Simulation summary

| Compound | Symmetry | Theory | λ at the reflectance dip [nm] | dip reflectivity R$_{dip}$ [%] |
|---|---|---|---|---|
| SrAgGa3 | Cmcm | DFT-r2SCAN | 470 | 51 |